HF-modified a-HfO<sub>2</sub> (10.0 HF per nm² added to the bare surface), recoil ejection of HF from the surface, COM kick to HF along the outward normal, 1 F-Hf bond to slab, group's F at depth 1.84 Å from topmost atom, A<sub>cell</sub> = 1.19 nm², T = 0 K by r²SCAN molecular dynamics (remark: not checked against measurements; may be off, as the trajectory didn't conserve energy well; a learned potential made the glass) → estimated residual outward kinetic energy of HF after escape, for a recoil energy of 1.57 eV 0.06 eV